First-principles data

| formula | space group | case | functional | remark | result | measured |
|---|---|---|---|---|---|---|
| Ba2ZrO3(TeO3) | R3 | - | HSE | - | cell volume per atom 15.8 Å^3/atom | - |
| φ-AgIn2 | - | - | r²SCAN | - | theoretical VBM–CBM gap 0.00 eV | band gap = 0 eV (C16, a metal, no gap) |
| Ag1 Ba1 C4 Rb1 | No. 107 | - | DD-RSH-CAM with spin-orbit coupling | - | theoretical DD-RSH-CAM E_g(min. direct) − E_g(fundamental) 0.26 eV | - |
| Cr1 F6 K1 Pd1 | No. 216 | - | r2SCAN+U fit to orders | - | magnon bandwidth from energy mapping 117 meV; paramagnetic Curie temperature θ_p by total-energy mapping of magnetic orders 215 K; spin stiffness D (fit to magnetic orderings) 91 meV Å² | - |
| FeNiSi2 | P21 | - | r²SCAN | - | cell volume per atom 10.8 Å^3/atom | - |
| Ca1 Cs2 F6 Ni1 | No. 225 | - | r²SCAN | - | cell volume per atom 16.3 Å^3/atom | - |
| Ba4 Ge3 Pb1 Ra4 | No. 6 | - | HSE | - | theoretical VBM–CBM gap 0.16 eV | - |
| TcP2O7 | Pa-3 | - | HSE | - | theoretical direct gap E_g^dir 3.37 eV | - |
| LiPr2S2F3 | Immm | - | HSE | 4f levels left out | theoretical direct gap E_g^dir 2.64 eV | - |
| Li2InPb | P4/mmm | - | r²SCAN | - | mass per unit volume 6.72 g/cc; signed distance to the hull of all other phases (positive above) 27 meV/atom; cohesive energy 2.41 eV per atom; electronic DOS g(E_F) 0.33 per eV per atom | - |
| Ag2S | Cmcm | - | r2SCAN+D4 | - | ΔE_f -0.12 eV per atom | Ag2S (P21/c): formation enthalpy = -32.6 kJ/mol, or -0.113 eV/atom |
| La3 N6 Ti1 V1 | No. 107 | without spin polarization | GGA-PBE | - | ΔE_f -1.36 eV per atom | - |
| Al1 Cr1 Li2 O4 | No. 166 | - | r2SCAN+U | - | magnetization M 0.00 Bohr magnetons per atom | - |
| PtBS3 | R-3 | - | r²SCAN | - | mass per unit volume 5.68 g/cc; signed distance to the hull of all other phases (positive above) 54 meV/atom; cohesive energy 4.59 eV per atom | - |
| Na6Ru3O10 | C2 | - | r²SCAN | the magnetic order is undecided | magnetization M 0.00 Bohr magnetons per atom | - |
| MoReO4Cl2 | P21/m | - | r2SCAN+rVV10 | - | ΔE_f -1.61 eV per atom | - |
| lead palladium oxide | No. 74 | - | r2SCAN+rVV10 | - | ΔE_f -0.97 eV per atom | - |
| F5 Nb2 O7 V2 | No. 1 | - | r2SCAN+rVV10 | - | cell volume per atom 13.2 Å^3/atom | - |
| Os3 W1 Y2 | No. 194 | - | GGA-PBE | - | cell volume per atom 18.6 Å^3/atom | - |
| B1 Mn1 O4 | No. 82 | - | GGA-PBE | - | magnetization M 0.33 Bohr magnetons per atom | - |
| Be3 Fe1 Mn2 | No. 12 | - | r²SCAN | - | mass per unit volume 5.44 g/cc; signed distance to the hull of all other phases (positive above) 60 meV/atom; cohesive energy 3.87 eV per atom; electronic DOS g(E_F) 0.34 per eV per atom | - |
| TiMo2C3 | P-3m1 | - | r²SCAN | - | shear modulus of elasticity 169.8 GPa; Young's modulus (Y) 433 GPa | - |
| Li1 N2 V1 | No. 129 | - | r²SCAN | - | ΔE_f -1.01 eV per atom | - |
| Ag4 Pr1 Zn1 | No. 160 | - | r²SCAN | - | ΔE_f -0.23 eV per atom | - |
| La1 Rh1 Zn2 | No. 63 | - | GGA-PBE | - | magnetization M 0.00 Bohr magnetons per atom | - |
| Hg1 Si1 Te4 Tl2 | No. 121 | - | r2SCAN+rVV10 | - | bulk modulus 28 GPa | - |
| titanium difluoride | No. 225 | - | HSE | - | ΔE_f -3.24 eV per atom | - |
| Al1 Ir3 Li2 Ta2 | No. 160 | - | GGA-PBE | - | ΔE_f -0.61 eV per atom | - |
| As1 Br3 Cl4 | No. 35 | - | r2SCAN+D4 | - | cell volume per atom 33.5 Å^3/atom | - |
| Ac2 O2 S1 | No. 139 | - | GW (G₀W₀@r2SCAN) | - | theoretical VBM–CBM gap 4.45 eV | - |
| As1 Ca1 Pt1 | No. 109 | - | r²SCAN | - | mass per unit volume 8.00 g/cc; cohesive energy 4.69 eV per atom; electronic DOS g(E_F) 0.35 per eV per atom | - |
| Ag1 Au1 Hg2 O4 | No. 2 | - | vdW-DF3-opt2 | - | cell volume per atom 15.3 Å^3/atom | - |